Compound, System, Functional, Remark, Change in the electron barrier on polarization switching (pointing away from the electrode minus toward it) [eV]
orthorhombic (Pca2_1) Hf0.5Zr0.5O2(001) ferroelectric capacitor with Ti-terminated TiN(111) electrodes at zero bias, "8 cation planes thick, ordered alloy, rock-salt TiN strained to fit the film, single domain, polarization counted from cubic fluorite, with Ga in place of all the outermost cations and 1/2 O removed for each outermost cation at its top interface, at the top electrode", RPBE on r²SCAN+rVV10 geometries, the same calculation in r2SCAN+rVV10 missed its lab check; an interface reacted; includes any change in the interface's bonding, 0.52